Computed values

Formula  System  Method  Ionization energy [eV]
ε-indium(II) selenide  two-dimensional (2D) nanosheet, layer number N = 1  PBE+D3(BJ)  6.00